1. N_O + F near the interface of amorphous SiO₂ on amorphous InGaZnO₄, at a depth of 3.0 Å in amorphous InGaZnO₄ from interface 1: HSE06 hybrid DFT (remark: one site in one model) total spin magnetic moment (q = -2) 0.00 μ_B